Computed values

Mg1 Se1 Sn1 Te1 (P6_3mc, no. 186) by DFT-r2SCAN → electron effective mass 0.35 m0
Co1 Ge1 Si1 V1 (Pmm2, no. 25), 1/1 SL by DFT-PBEsol → V/N 12.6 Å³/atom
Co1 Fe2 Mn1 (P4/mmm, no. 123), 3/3 SL by PBEsol+DMFT → maximum PM-phase persistent d-shell moment 2.248 μ_B, max. instantaneous d moment 2.690 μ_B
O1 Pt1 Sn1 (Pca2_1, no. 29) by DFT-r2SCAN → formation enthalpy -0.76 eV per atom
Ga1 In3 Pd1 Pt1 (Pma2, no. 28), 2/2 SL by DFT-r2SCAN (remark: doubtful: differences from other cells or methods may come from unequal k-meshes, smearings or other settings) → V/N 20.9 Å³/atom
Fe1 Pt2 V1 (P4/mmm, no. 123) by DFT-PBEsol (remark: doubtful) → total magnetic moment per atom 0.23 μ_B/atom
Al1 Au2 (Pnma, no. 62) by r²SCAN+SOC (remark: doubtful: it includes the strain energy of another functional's geometry) → formation enthalpy -0.34 eV per atom; vs experiment: Al1 Au2 (γ): formation enthalpy -104.7 kJ/mol
DyAsO4 (I41/amd) by DFT-PBEsol → calculated E_g 0.00 eV